crystal; symmetry; case; method; remark; result
β-ZrF4(100) bearing one additional ZrF4 unit; -; reaction Zr* + 4 F* + 2 SiBr4(g) → ZrF2Br2(g) + 2 SiFBr3(g) at the added Zr atom (originally bonded to 6 F), 1.54 nm² surface cell; RPBE//r2SCAN+rVV10; r2SCAN+rVV10 missed its lab check on which materials etch; overall reaction energy per atom removed -0.65 eV
cubic Y2O3; -; Co at the Y position, Y site with O coordination number 6 and average bond distance 2.28 Å, supercell moment 4 μB for charge 0, 3 μB for charge -1; DD-r2SCAN; "the host also self-traps holes; such values missed their lab check"; "vertical emission energy if radiative (hole capture at charge -1) 1.44 eV; vertical photoionization energy (hole release from charge 0) 3.98 eV"
[Ce(H3SiO4)2(OH)(H2O)4] (solvent: water); -; "distorted capped trigonal prismatic, doublet, ligand bound by 2 O, protonated at O ×6; ligand, in any protonation state: silicate"; B3LYP-D4/C-PCM with no outer waters; -; "shortest bond length from Ce to the ligand's O 2.328 Å; longest bond length from Ce to the ligand's O 2.337 Å; bond length from Ce to hydroxide 2.344 Å; shortest bond length from Ce to water 2.663 Å; longest bond length from Ce to water 2.709 Å"
aqueous half-reaction [WOF(OH)3]⁻ + H2O + e⁻ ⇌ [WF(OH)5]²⁻; -; -; PBE0-D3(BJ)/SMD//B3LYP-D4 with no outer waters and a literature proton hydration energy; "the same calculation in ωB97M-V/SMD missed its lab check; the method's mean absolute error on like measurements is 0.38 V"; standard reduction potential vs SHE -2.09 V
CH3CHCH2* → CH2CHCH2* + H* on Al/Cu-terminated θ-CuAl2(101); -; -; RPBE//rev-vdW-DF2; -; energy of the transition state relative to the gas-phase reactant 0.93 eV
amorphous indium gallium zinc oxide with an atomic ratio of In:Ga:Zn = 2:1:3; -; "O atom (bonded to 2 In and 2 Zn; 3.56 Å from the defect) at interstitial H (charge -1; as a hydroxyl; nearest metals In at 2.3 Å, In at 2.5 Å, Zn at 2.5 Å, Zn at 2.6 Å and Zn at 2.7 Å)"; DFT (r2SCAN); "such values missed their lab check; a learned potential made the glass; metals trap two of the electrons, and in HSE06 such forms are almost never as stable as charge +1"; "quadrupole coupling C_Q of ¹⁷O 3.25 MHz; field-gradient asymmetry η 0.26"
A-type La2O3; -; Ti at the La position, charge +2, spin 1/2, about Cs symmetry, nucleus: O with 1 Ti at 1.83 Å and 3 La at 2.57 to 2.79 Å, 2.97 Å from the atom with the most spin, mean of 2 alike; r2SCAN on HSE06 geometries; in a test radical the isotropic part was over 25% off the all-electron value; "isotropic ¹⁷O hyperfine coupling a -6.93 MHz; axial ¹⁷O hyperfine coupling b (A∥ = a + 2b) -6.74 MHz"
Ni2Al3; P-3m1; N at a vacancy of Ni near Ni on Al's site, replacing one 2d Al atom; r2SCAN + defect scattering theory; "not checked against measurements; another form has nearly the same energy"; "residual resistivity in the dilute limit (averaged over directions) 40.0 μΩ cm per at.%; residual resistivity in the dilute limit (along a) 32.9 μΩ cm per at.%; residual resistivity in the dilute limit (along c) 54.3 μΩ cm per at.%"
protonolysis reaction Mo(OH)2F4(g) + H2O(g) → Mo(OH)3F3(g) + HF(g); -; -; ωB97M-V//ωB97X-D3(BJ); this method missed its lab check on transition metals' reaction enthalpies; "reaction enthalpy at 298 K 17.6 kJ/mol; Gibbs energy of reaction at 100 °C and 1 bar 21.3 kJ/mol; Gibbs energy of reaction at 200 °C and 1 bar 22.2 kJ/mol; Gibbs energy of reaction at 300 °C and 1 bar 22.9 kJ/mol; Gibbs energy of reaction at 400 °C and 1 bar 23.5 kJ/mol"
the aqueous oxidation of the Si-Si bond of SiF3-SiH2SiH3 (a cluster model of silicon) by H2O2; -; 3 further explicit waters, etchant at 1 mol/L, multistep oxidation; r2SCAN-D4/SMD//B3LYP-D4; "this method missed its lab check; the change with temperature is unreliable"; log10 of the Eyring rate per bond in s⁻¹ (80 °C, 1 mol/L of etchant) 7.6
Si3N4; P31c; α-Si3N4 structure type, shear on the (11-20) plane along [0001], all other stress components relaxed; RPBE; "not checked against measurements; the indices depend on the axes' setting, which may be turned 180° about c from the usual one"; engineering shear strain at the peak stress 28 %
the reaction RuOF4* → RuOF3* + F* on Ru(0001) precovered with 7.9 NH per nm²; -; 1.02 nm² cell; harmonic transition-state theory on r2SCAN+rVV10//rev-vdW-DF2; "the same calculation in rev-vdW-DF2 missed its lab check on clean surfaces' barriers; the layer rearranges into a higher form than its reference, and a lower one may exist; the barrier may be too high, as the path starts above the reactants' lowest state; may be too fast, as any rise to the separated fragments isn't counted"; "log10 of the forward rate constant in s⁻¹ (200 °C) 3.3; log10 of the forward rate constant in s⁻¹ (300 °C) 5.1; log10 of the forward rate constant in s⁻¹ (400 °C) 6.3"